Simulation summary

Q: What does rev-vdW-DF2//r2SCAN+rVV10 give for SiF<sub>4</sub> on amorphous Al<sub>2</sub>O<sub>3</sub> with 7.2 OH/nm² (adsorbed as the whole molecule, 0.90 per square nanometre) (remark: not checked against measurements; one small patch, and a learned potential made the glass; the surface is metastable, as it has a lower form; a bond of the surface opens)?
A: The adsorption energy (negative if bound) is -0.88 eV.

Task: estimate the HSE06-D3//r2SCAN+rVV10 result for O* on a-SiO<sub>2</sub>, OH density 4.1 nm⁻² (surface coverage 0.69 /nm²) (remark: the same calculation in r2SCAN+rVV10 missed its lab check; distant slab atoms move, so it may depend on the cell's size; one small patch, and a learned potential made the glass; the surface is metastable, as it has a lower form; a bond of the surface opens).
Answer: adsorption energy (negative if bound) -1.67 eV and adsorption energy (against half a free O2 molecule) 1.04 eV

Q: What does RPBE-D3//r2SCAN+rVV10 give for H<sub>2</sub> on amorphous HfO<sub>2</sub> with 6.7 OH/nm² (adsorbed as the whole molecule, 0.84 per square nanometre) (remark: not checked against measurements; one small patch, and a learned potential made the glass)?
A: The adsorption energy (negative if bound) is -0.13 eV.

Q: What does rev-vdW-DF2 give for Si<sub>2</sub>H<sub>6</sub> on (CH<sub>3</sub>)<sub>3</sub>CN-precovered Mo(110) (2.9 (CH<sub>3</sub>)<sub>3</sub>CN/nm²) (surface cell area 1.75 nm²) (remark: this method missed its lab check on clean surfaces; it may split as it lands)?
A: The adsorption energy (negative if bound) is -0.32 eV.

Task: estimate the r2SCAN+rVV10//rev-vdW-DF2 result for Ru(CO)<sub>4</sub> on H-precovered Ru(0001) (9.8 H/nm²) (surface cell area 1.02 nm²) (remark: the same calculation in rev-vdW-DF2 missed its lab check on clean surfaces; it may split as it lands).
Answer: adsorption energy (negative if bound) -3.97 eV

Q: What does r2SCAN+rVV10 give for COS adsorbed on clean Si(100)-(2×2), primitive cell, buckled dimers (adsorbed as the whole molecule, 0.85 per square nanometre) (remark: this method missed its lab check; partly dissociated, with a bond stretched by over 18%)?
A: The adsorption energy (negative if bound) is -1.87 eV.